BaMgS2O8 (space group P-3m1) was studied in DFT-LDA, where its formation energy equals -2.5 eV/atom. Within WC, orthorhombic Ca2Ga2O5 (space group Ima2) (remark: doubtful: it includes the strain energy of another functional's geometry) is found to have a formation energy of -2.4 eV/atom. Within HSE06 hybrid DFT, cubic Li3Ga (space group Fm-3m) (remark: doubtful: it includes the strain energy of another functional's geometry) is found to have a formation energy of -0.2 eV/atom. rhombohedral WV2TaC4 (space group R3m) was studied in SOGGA11, where its formation energy equals -0.6 eV/atom. Experiment gives SnSe2 (P-3m1) a formation enthalpy of -121.34 kJ/mol. tetragonal SnSe2 (tin(IV) selenide) (space group I-42d) was studied in PET-OMat-S+D3(BJ) (machine-learned potential) (remark: doubtful: it relaxed to a cell whose proportions differ from the given one's by over 8%), where its formation energy equals -0.3 eV/atom. monoclinic Li2CdSnS3Se (space group Cm) was studied in WC (remark: doubtful: it includes the strain energy of another functional's geometry), where its formation energy equals -0.8 eV/atom. Within HSE06 hybrid DFT, hexagonal Cu3C (space group P6322) is found to have a formation energy of 0.7 eV/atom. Within r2SCAN meta-GGA, cubic AuAgZnIn (space group F-43m) is found to have a formation energy of -0.1 eV/atom. Within HSE06 hybrid DFT, monoclinic Mg2GaAl2 (space group P2/m) (remark: doubtful: it includes the strain energy of another functional's geometry) is found to have a formation energy of 0.0 eV/atom. tetragonal Co2GaAl (space group P4/mmm) was studied in DFT (PBEsol), where its formation energy equals -0.5 eV/atom. trigonal Sn2GeSe3 (space group P3m1) was studied in DFT (PBEsol), where its formation energy equals -0.4 eV/atom. orthorhombic Rb2P3N3 (space group Fmmm) was studied in r2SCAN meta-GGA, where its formation energy equals 0.0 eV/atom. trigonal HfZrSnTe6 (space group P3m1) was studied in optB88-vdW, where its formation energy equals -0.6 eV/atom. Within r2SCAN meta-GGA, monoclinic ZrV2S5Se (space group Cm) (remark: doubtful: it includes the strain energy of another functional's geometry) is found to have a formation energy of -1.2 eV/atom. Within DFT (PBEsol), GaAl3As3Sb (space group R3m) is found to have a formation energy of -0.3 eV/atom. Within HSE06 hybrid DFT, AlGa3GeAs2Se (space group Cm) is found to have a formation energy of -0.4 eV/atom. Within DFT (PBEsol), AuFeI4 (space group I-4) (remark: not the ground state) is found to have a formation energy of -0.3 eV/atom. Within PET-OMAD-S (machine-learned potential), hexagonal YIrAl (space group P-62m) is found to have a formation energy of -0.9 eV/atom. Within r2SCAN+D4, tetragonal CsK2OI (space group P4/mmm) is found to have a formation energy of -1.5 eV/atom. Within r2SCAN meta-GGA, Pb2Sb2STe4 (space group R3m) (remark: doubtful: it includes the strain energy of another functional's geometry) is found to have a formation energy of -0.3 eV/atom. trigonal Ru3Ge2 (space group P-3m1) was studied in PET-MAD-S 1.6 (machine-learned potential), where its formation energy equals 0.1 eV/atom. Within MS-B86bl, cubic VRh (space group Pm-3m) is found to have a formation energy of -0.3 eV/atom. Within DFT (PBEsol), hexagonal LaGeAl (space group P-6m2) is found to have a formation energy of -0.7 eV/atom. tetragonal TiPtAuCu (space group I-4m2) was studied in PET-MAD-S 1.6 (machine-learned potential), where its formation energy equals -0.5 eV/atom. hexagonal KLuO2 (space group P63/mmc) was studied in r2SCAN meta-GGA, where its formation energy equals -3.0 eV/atom. Within DFT (PBEsol), Ba2In2AgAuSe2Te4 (space group Amm2) is found to have a formation energy of -0.7 eV/atom. Within HSE06 hybrid DFT, hexagonal Ti4AlC2As (space group P-6m2) (remark: doubtful: it includes the strain energy of another functional's geometry) is found to have a formation energy of -0.9 eV/atom. Within RPA@r2SCAN, HfPtNiAl (space group F-43m) is found to have a formation energy of -0.8 eV/atom. Within r2SCAN+SOC, tetragonal Hf2N (dihafnium nitride) (space group I41/amd) is found to have a formation energy of -1.3 eV/atom. trigonal Rh2CoAl3 (space group P-3m1) was studied in r2SCAN meta-GGA, where its formation energy equals -0.9 eV/atom. Within HSE06 hybrid DFT, Cd4SnTe5 (space group Immm) is found to have a formation energy of -0.4 eV/atom. Within AM05, tetragonal MgRh2CuB (space group P4/mmm) is found to have a formation energy of -0.3 eV/atom.